Computed values

At the ωB97M-V/SMD//B3LYP-D4 with no outer waters level, aqueous [MoO(C2O4)(OH)(H2O)2] (distorted octahedral, doublet, ligand bound by 2 carboxyl O; ligand, in any protonation state: oxalate) shows an unpaired spin population on the Mo atom of 0.98.